Calculated properties

B19 TiAu (space group Pmma, No. 51), biaxially strained by -1% in the (100) plane
functional: AM05+SOC
total magnetic moment per atom: 0.26 Bohr magnetons per atom